First-principles data

ZrVTe4 (P-3m1), (1,1) superlattice by r2SCAN+rVV10 => net spin moment 0.22 μ_B/atom
RuPtCoNi2Al3 (R3m), 2 + 2 superlattice by r2SCAN => net spin moment 0.33 μ_B/atom
CrRh3Zn2 (P4/mmm) by SCAN+rVV10 => net spin moment 0.40 μ_B/atom
Fe6SiGe (P-4m2), (2,2) superlattice by PBEsol => net spin moment 1.59 μ_B/atom
MnCo2 (Fd-3m) by r2SCAN => net spin moment 2.46 μ_B/atom
HfFeZn2Ag2 (P-4m2), (2,2) superlattice by MGGAC => net spin moment 0.31 μ_B/atom
Co6Al5Ge (Cmmm) by AM05 => net spin moment 0.10 μ_B/atom
PuIr3B2 (P6/mmm) by r2SCAN => net spin moment 0.87 μ_B/atom